DFT results

r2SCAN on HSE06 geometries predicts that Zn on Al's site next to interstitial H in wurtzite AlN in P63mc (charge +1, spin 1/2, about Cs symmetry, nucleus: Al with 4 N at 1.87 to 1.90 Å, 1.9 Å from the atom with the most spin, mean of 2 alike) has a quadrupole coupling constant CQ(²⁷Al) of 2.71 MHz and a Voronoi spin population of the atom of -0.002 electrons.

DFT-HSE06 gives the Mg(Al) defect in θ-aluminum(III) oxide in C2/m, No. 12 (charge +1, spin 1, on the Al site with 6 O at a mean 1.93 Å, about Cs symmetry, nucleus: Al with 6 O at 1.87 to 1.97 Å, 1.97 Å from the atom with the most spin, mean of 2 alike) a quadrupole coupling constant CQ(²⁷Al) of 4.65 MHz, a quadrupole asymmetry parameter of 0.21, a Voronoi spin population of the atom of -0.007 electrons, a spin-up minus spin-down s occupation in the atom's PAW sphere of -0.002 electrons, a p-orbital spin population in the atom's PAW sphere of -0.004 electrons and a d-projected spin magnetization within the atom's PAW sphere of -0.002 electrons.